Calculated properties

[DFT-r2SCAN] MgSc3Ir2, (110) film, about 9 Å thick (on the ordered crystal's own axes), with Pt for the outermost Ir (remark: doubtful): DOS within ~0.2 eV of EF = 0.654 states/eV per atom
[DFT-PBEsol] intermetallic MgCu₂Zn₄(0001) (space group R3̄m), 18.5 Å slab: DOS within ~0.2 eV of EF = 0.272 states/eV per atom